Computed values

α-cristobalite SiO2(101) with 4.9 NH2 per nm², etch step (*O)2Si(OH)2 + H2O(g) + H2O(g) → (*O)Si(OH)3 + *OH + H2O(g) (H2O breaking the Si-O back bond, with a second H2O as the proton's relay; once the site has reacted with 1 H2O), 1.63 nm² cell; r2SCAN+rVV10 (remark: this method missed its lab check on barriers; a better way to the gas may need less; a higher saddle may lie on the way; a lower path may exist; the surface is metastable, as it has a lower form); largest forward energy span between any two states of the reaction profile, including desorption: 1.28 eV